DFT results

Within r2SCAN, LiBa2BiSe [P6_3/mmc] is found to have a volume per atom of 35 A^3/atom.